Co2CrV3(PO4)6 (space group P1) by r²SCAN+U → P 3p orbital occupancy per atom 1.0, centroid of the occupied P 3p PDOS (E_VBM = 0) -7.00 eV, O 2p orbital occupancy per atom 5.0, centroid of the occupied O 2p PDOS (E_VBM = 0) -4.80 eV
ThIrIn5 (space group P4/mmm) by r²SCAN → principal EFG component Vzz at the Th site -4.69 ×10²¹ V/m², ηQ(Th) 0.00, magnitude of the Th quadrupole coupling constant 353 MHz, highest Th NQR frequency 106 MHz
FrK2Sb (space group Fm-3m) by r²SCAN+rVV10 → average QTAIM charge of Fr 0.60 e, average QTAIM charge of K 0.72 e, average QTAIM charge of Sb -2.03 e
Y4BiSb2As (space group P2/m) by HSE → calculated band-gap energy (incl. SOC) 0.00 eV
HfCoPdGa (space group F-43m) by r²SCAN → N(EF) with SOC 0.33 per eV per atom
Cd(OH)Br (space group P63mc) by r²SCAN+rVV10 → nearest-neighbour O–H distance 0.97 angstrom, nearest-neighbour Cd–O distance 2.29 angstrom, nearest-neighbour H–Br distance 2.75 angstrom
Y3Pt2AuZn3 (space group P-62m) by r²SCAN → Y 4d orbital occupancy per atom 2.3, occupied Y 4d band centre relative to EF -2.66 eV, Pt 5d orbital occupancy per atom 9.1, occupied Pt 5d band centre relative to EF -3.60 eV, Au 5d orbital occupancy per atom 9.7, occupied Au 5d band centre relative to EF -5.20 eV
Mg2Zr2Ir3 (space group R-3m) by r²SCAN → real relative permittivity (n² − k²) at 633 nm -2.0, imaginary part of the dielectric function at 633 nm 18